{"compound": "dried amorphous SiO2, with strained, exposed Si and 1.4 free OH per nm²", "system": "F atom (in F2Hf; bonded to Hf; one of 2 alike) of reacted HfF4 (split into F2Hf (on O) and 2 × F (on Si)), coverage 0.69 per nm²", "method": "r²SCAN ΔSCF on r²SCAN+rVV10 geometries", "remark": "its lab check passed, but had no case like this; one small patch, and a learned potential made the glass; the surface is metastable, as it has a lower form; other products may be lower", "BE(F 1s) relative to E_vac of the surface prior to adsorption (single-line experimental calibration) [eV]": 690.92}
{"compound": "amorphous HfO2 with 6.7 OH per nm²", "system": "F atom (bonded to Si, and to Hf of the surface) of intact adsorbed SiF4, coverage 0.84 per nm²", "method": "HSE06 ΔSCF on r²SCAN+rVV10 geometries", "remark": "its lab check passed, but had no case like this; one small patch, and a learned potential made the glass", "BE(F 1s) relative to E_vac of the surface prior to adsorption (single-line experimental calibration) [eV]": 690.15}
{"compound": "clean RuAl(110)", "system": "F atom (bonded to Ta; F-Ta 1.88 Å) of intact adsorbed TaF5, 1.00 nm⁻² coverage", "method": "PBEsol ΔSCF on r²SCAN+rVV10 geometries", "remark": "its lab check passed, but had no case like this; a charge-transfer final state, so the main line may lie higher", "EB(F 1s) (EF = 0, calibrated to one experimental line) [eV]": 684.08}
{"compound": "clean Si(100)-p(2×2) surface with asymmetric dimers", "system": "F atom (bonded to Si of the surface; F-surface Si 1.60 Å) of reacted NF3 (split into N (on Si) and 3 × F (on Si)), 0.85 nm⁻² coverage", "method": "PBEsol ΔSCF on r²SCAN+rVV10 geometries", "remark": "other products may be lower", "BE(F 1s) relative to E_vac of the surface prior to adsorption (single-line experimental calibration) [eV]": 690.40}
{"compound": "amorphous Si3N4 with 4.3 NH2 and 4.3 NH per nm²", "system": "F atom (bonded to Si of the surface; F-surface Si 1.61 Å) of reacted XeF2 (split into Xe (with no bond to the surface) and 2 × F (on Si)), coverage 0.86 per nm²", "method": "PBEsol ΔSCF on r²SCAN+rVV10 geometries", "remark": "its lab check passed, but had no case like this; one small patch, and a learned potential made the glass; the surface is metastable, as it has a lower form; other products may be lower", "BE(F 1s) relative to E_vac of the surface prior to adsorption (single-line experimental calibration) [eV]": 690.30}
{"compound": "bare amorphous InGaZnO4", "system": "F atom (bonded to Mo, and to Ga of the surface) of intact adsorbed MoF6, coverage 0.86 per nm²", "method": "HSE06 ΔSCF on r²SCAN+rVV10 geometries", "remark": "its lab check passed, but had no case like this; one small patch, and a learned potential made the glass; partly dissociated, with a bond stretched by over 18%; a bond of the surface opens", "BE(F 1s) relative to E_vac of the surface prior to adsorption (single-line experimental calibration) [eV]": 691.36}
{"compound": "H-covered Ru(0001) (θ = 1 ML, fcc sites)", "system": "F atom (in C4HF6; bonded to C; F-C 1.34 Å; one of 4 alike) of reacted hexafluorobutadiene (turned into C4HF6 (with H from the slab, on Ru)), 0.99 nm⁻² coverage", "method": "r²SCAN ΔSCF on r²SCAN+rVV10 geometries", "remark": "its lab check passed, but had no case like this; other products may be lower", "EB(F 1s) (EF = 0, calibrated to one experimental line) [eV]": 687.03}
{"compound": "Mo(110) slab with a p(2×1) array of O adatoms in threefold-coordinated hollows (½ monolayer)", "system": "F atom (bonded to Si, and to Mo of the surface) of intact adsorbed SiF4, 0.89 nm⁻² coverage", "method": "RPBE ΔSCF on r²SCAN+rVV10 geometries", "remark": "its lab check passed, but had no case like this; partly dissociated, with a bond stretched by over 18%; at best metastable, as a reacted form is lower", "EB(F 1s) (EF = 0, calibrated to one experimental line) [eV]": 684.48}
{"compound": "TiN(111), with a full layer of F in the places of the next N", "system": "surface F atom (bonded to 3 Ti; level with the surface's top heavy atom; one of 12 alike)", "method": "PBEsol ΔSCF on r²SCAN+rVV10 geometries", "remark": "its lab check passed, but had no case like this; an idealized termination", "EB(F 1s) (EF = 0, calibrated to one experimental line) [eV]": 685.89}
{"compound": "(0001)-oriented AlN with three-quarters of a monolayer of fluorine atoms, referenced to the topmost aluminum layer", "system": "surface F atom (bonded to Al; 0.2 Å below the adsorbate-free surface's top heavy atom) beside reacted HCl (split into Cl (on Al) and H (on F)), 1.00 nm⁻² coverage", "method": "r²SCAN ΔSCF on r²SCAN+rVV10 geometries", "remark": "its lab check passed, but had no case like this; the slab has an unscreened polarization field; the slab's own field lowers the top's lines by roughly 0.55 eV against the substrate's; other products may be lower", "BE(F 1s) relative to E_vac of the surface prior to adsorption (single-line experimental calibration) [eV]": 690.84}
{"compound": "bare (0001) surface of α-Al2O3", "system": "F atom (bonded to Al of the surface; one of 3 alike) of reacted NF3 (split into NO (with O from the slab, with no bond to the surface) and 3 × F (on Al)), 0.73 nm⁻² coverage", "method": "PBEsol ΔSCF on r²SCAN+rVV10 geometries", "remark": "its lab check passed, but had no case like this; other products may be lower", "BE(F 1s) relative to E_vac of the surface prior to adsorption (single-line experimental calibration) [eV]": 689.39}
{"compound": "bare Pnma-NiSi(010) (shortest cell edge along b)", "system": "F atom (bonded to Si of the surface; one of 2 alike) of reacted octafluorocyclobutane (split into C4F6 (with no bond to the surface) and 2 × F (on Si)), 0.89 nm⁻² coverage", "method": "r²SCAN ΔSCF on r²SCAN+rVV10 geometries", "remark": "its lab check passed, but had no case like this; the thin slab distorts; the surface is metastable, as it has a lower form; other products may be lower", "EB(F 1s) (EF = 0, calibrated to one experimental line) [eV]": 685.03}
{"compound": "SiO2 on (001) silicon (model 3)", "system": "added F atom (bonded to 1 Si at 1.61 Å; 0.7 Å into the amorphous SiO2 from the interface) at a Si dangling bond (backed by three Si) with added F (charge 0; 0.1 Å into the Si from the interface) in a stack", "method": "PBEsol ΔSCF on HSE06 geometries", "remark": "atoms' shifts narrowly missed their lab check; one small model of the interface", "binding energy of the fluorine 1s core level with respect to the top of the silicon valence band, calibrated on one measured line [eV]": 685.43}
{"compound": "clean W(110)", "system": "F atom (bonded to W of the surface; one of 2 alike) of reacted SF6 (split into FS (on W) and 5 × F (on W)), 0.88 nm⁻² coverage", "method": "RPBE ΔSCF on r²SCAN+rVV10 geometries", "remark": "its lab check passed, but had no case like this; other products may be lower", "EB(F 1s) (EF = 0, calibrated to one experimental line) [eV]": 683.58}